formula; symmetry; theory; remark; energy relative to the Pmm2 structure [meV/atom]
TiMo; No. 221; revPBE; doubtful: it includes the strain energy of another functional's geometry; 48.46